| Formula | Symmetry | Case | Method | Result |
|---|---|---|---|---|
| (100)-oriented TaAsO$_5$ surface | P4/n | 16.6 Å thin film | r²SCAN | calculated minimum vertical band gap 3.216 eV |
| FePd$_2$Cu | P4/mmm | - | HSE | N(E) within ~0.2 eV of E$_F$ 0.309 states/eV per atom; spin polarization P close to the Fermi level -38.28 %; largest local spin magnetic moment μ$_{spin}$ 3.558 μB |
| NbCoAl | Pnma | - | r²SCAN | N(E) within ~0.4 eV of E$_F$ 0.717 states/eV per atom |
| RbNbAsO$_5$Cl | P4/nmm | - | r2SCAN+D3(BJ)-ATM | E$_f$ -2.14 eV atom⁻¹ |
| Ga3AlSb2As2 | Amm2 | - | r²SCAN | effective mass of electrons 0.04 m0 |
| oP10-iron tetraboride | - | Cr-for-Fe substitution (CrFe), 1 in every 8 substituted | r²SCAN | cell length a 4.542 Å; length of lattice vector b 5.268 Å; c-axis length 2.983 Å; ⟨d$_{NN}$⟩ (dopant site, 12-fold coordination) 2.144 Å; relative change in volume per atom 0.501 % |
| (11-20)-oriented MnPdS$_2$ surface | R-3m | 7.8 Å thin film | GGA-PBEsol | net magnetization 0.53 Bohr magnetons per atom |
| ordered Si$_{3.5}$Ge$_{2.5}$C | C2 | - | HSE | calculated largest gap near E$_F$ 1.022 eV; calculated HOMO-LUMO energy gap ΔE$_{HL}$ 1.022 eV |